Computed values

When ZnIn₂SnO₆ (R3) is calculated with HSE06, the calculated band gap is 3.01 eV. When Na2Sn2Se3 (I213) is calculated with r2SCAN+rVV10, the formation energy is -0.79 eV/atom. We ran r2SCAN on ScCrC₂ (P6₃/mmc) and found that its elongation of the equilibrium shape is 1.19, its flatness of the equilibrium shape is 1, its share of the equilibrium shape on its main form of face is 40 %, its mean surface energy of the equilibrium shape is 2.07 J/m², its formation energy of a 5 nm particle is -0.216 eV per atom and its sphericity of the equilibrium shape is 0.95. We ran r2SCAN on Al₂MoO₆ (P4₂/mnm) and found that its bulk modulus is 234 GPa. When Mg₂GaAsN₄ (Pmn2₁) is calculated with G0W0 with spin-orbit coupling, the calculated band gap is 3.98 eV. When olivine-type Ca₂SiSe₄ is calculated with r2SCAN+rVV10, the density is 3.61 g/cm³, the energy above competing phases is 8 meV/atom and the cohesive energy is 4.41 eV/atom. We ran r2SCAN on La₃Ni₃Sn (P6₃/m) and found that its density is 6.88 g/cm³, its energy above competing phases is 34 meV/atom, its cohesive energy is 4.61 eV/atom and its states at Fermi level is 0.60 per eV per atom. When a TiFe₇(110) slab (Im3̄m) is calculated with RPBE, the adsorption energy of O by RPBE is -1.33 eV, the adsorption energy of C by RPBE is 0.93 eV and the adsorption energy of C less that of O by RPBE is 2.261 eV.